Simulation summary

With PBEsol+U, we obtain for ScTiO (P4/nmm, No. 129) a density of states within about 0.4 eV of the Fermi level of 0.799 states/eV per atom. With SCAN+rVV10, we obtain for Ag4Sn (I4/m, No. 87) a density of states within about 0.4 eV of the Fermi level of 0.287 states/eV per atom. Calculations on a neutral niobium vacancy defect (Vac_{Nb}) (next to 4 C and 1 N) in TiNbCN (P-6m2, No. 187) (periodic cell with 36 atoms) with vdW-DF3-opt1 yield a density of states within about 0.4 eV of the Fermi level of 0.394 states/eV per atom. With PBEsol, we obtain for a phosphorus substitutional on selenium (P_{Se}) in ordered InTe0.5Se0.5 (R-3m, No. 166) (14.3% P-doped) a density of states within about 0.4 eV of the Fermi level of 0.426 states/eV per atom. Calculations on a neutral zinc vacancy defect (Vac_{Zn}) (site 1 of 2) in Zr5Zn2Sn (Fmmm, No. 69) (periodic cell with 32 atoms) with r2SCAN yield a density of states within about 0.4 eV of the Fermi level of 1.159 states/eV per atom. With r2SCAN, we obtain for a neutral gold vacancy defect (Vac_{Au}) (site 2 of 4) in Au3CuSn4 (P-3m1, No. 164) (periodic cell with 48 atoms) a density of states within about 0.4 eV of the Fermi level of 0.347 states/eV per atom. With LDA, we obtain for Bi substituting for Sr in SrCu2O3 (Cmmm) (1 in 6) a density of states within about 0.4 eV of the Fermi level of 0.318 states/eV per atom. Calculations on a neutral aluminum-on-nickel antisite (Al_{Ni}) in Co2NiAgAl4 (Cmmm, No. 65) (periodic cell with 32 atoms) with HSE03 yield a density of states within about 0.4 eV of the Fermi level of 0.337 states/eV per atom. Calculations on a neutral N interstitial in SrCu3 (C2/m) (36-atom cell) with r2SCAN yield a density of states within about 0.4 eV of the Fermi level of 0.409 states/eV per atom. Calculations on a neutral lanthanum vacancy defect (Vac_{La}) in La2Au3AgAl4 (P-4m2, No. 115) (periodic cell with 30 atoms) with r2SCAN+SOC yield a density of states within about 0.4 eV of the Fermi level of 0.493 states/eV per atom. Calculations on Au5Ag2 (P-1, No. 2) with GAM yield a density of states within about 0.4 eV of the Fermi level of 0.265 states/eV per atom. Calculations on a gold substitutional on nickel (Au_{Ni}) (6-fold site) in CaNi5In (C2/m, No. 12) (site fraction 1/30) with r2SCAN yield a density of states within about 0.4 eV of the Fermi level of 0.834 states/eV per atom, a spin polarisation near the Fermi level of -36.61 %, a net spin moment of the cell of 7.977 μB and a largest spin moment on one atom of 0.479 μB. With PBEsol, we obtain for a nitrogen substitutional on boron (N_{B}) in Co2NiB (C2, No. 5) (site fraction 1/8) a density of states within about 0.4 eV of the Fermi level of 1.036 states/eV per atom, a spin polarisation near the Fermi level of -50.04 %, a net spin moment of the cell of 20.2 μB and a largest spin moment on one atom of 1.626 μB. Calculations on a palladium substitutional on gold (Pd_{Au}) (site 1 of 3) in Ni3Au5 (Cmmm, No. 65) (site fraction 1/20) with r2SCAN yield a density of states within about 0.4 eV of the Fermi level of 0.918 states/eV per atom, a spin polarisation near the Fermi level of -64.11 %, a net spin moment of the cell of 7.028 μB and a largest spin moment on one atom of 0.766 μB. With PBEsol, we obtain for a neutral Pd-on-Pt antisite in PtPd (P-6m2) (36-atom cell) a density of states within about 0.4 eV of the Fermi level of 1.731 states/eV per atom. With LDA, we obtain for Ti3B2 (P4/mbm) a density of states within about 0.4 eV of the Fermi level of 0.974 states/eV per atom. Calculations on a tin substitutional on aluminum (Sn_{Al}) in WAl12 (Im-3, No. 204) (site fraction 1/24) with TM yield a density of states within about 0.4 eV of the Fermi level of 0.316 states/eV per atom. With PBEsol, we obtain for a neutral tin self-interstitial (Sn_{i}) in Cu2FeSnS4 (P-42m, No. 111) (periodic cell with 32 atoms) a density of states within about 0.4 eV of the Fermi level of 0.447 states/eV per atom, a spin polarisation near the Fermi level of -6.54 %, a net spin moment of the cell of 1.711 μB and a largest spin moment on one atom of 3.110 μB. Calculations on Cu substituting for Au in PdAuSn (I4mm) (1 in 9) with HSE06 yield a density of states within about 0.4 eV of the Fermi level of 0.299 states/eV per atom. With AM05, we obtain for a neutral gallium-on-silicon antisite (Ga_{Si}) in PtGaSi (P4/nmm, No. 129) (periodic cell with 24 atoms) a density of states within about 0.4 eV of the Fermi level of 0.346 states/eV per atom. With r2SCAN+rVV10, we obtain for a zinc substitutional on platinum (Zn_{Pt}) in WRhPtNi (I-4m2, No. 119) (site fraction 1/8) a density of states within about 0.4 eV of the Fermi level of 0.646 states/eV per atom. Calculations on a neutral boron interstitial defect (B_{i}) in SrMg8Ir4 (I4/mmm, No. 139) (periodic cell with 52 atoms) with r2SCAN (remark: doubtful: the cells may differ in a second way, such as a distortion that only some of them made, so their differences needn't come from the stated change) yield a density of states within about 0.4 eV of the Fermi level of 0.538 states/eV per atom. Calculations on Rh3Co4 (R3m) with r2SCAN+rVV10 yield a density of states within about 0.4 eV of the Fermi level of 1.042 states/eV per atom, a spin polarisation near the Fermi level of -41.54 % and a largest spin moment on one atom of 2.155 μB. Calculations on a platinum substitutional on copper (Pt_{Cu}) (9-fold site) in Zr3Cu4Ge2 (P31m, No. 157) (site fraction 1/12) with MS-PBEl yield a density of states within about 0.4 eV of the Fermi level of 0.396 states/eV per atom.